Simulation summary

Calculations on stoiberite (Cu5V2O10) (transition: Curie) with r²SCAN+U fit to orders yield a θ_CW (fit to energies of magnetic configurations) of -60 K. Calculations on Na2Ni7O14 in P-1 (transition: Néel) with r²SCAN+U fit to orders yield a θ_CW (fit to energies of magnetic configurations) of -16 K.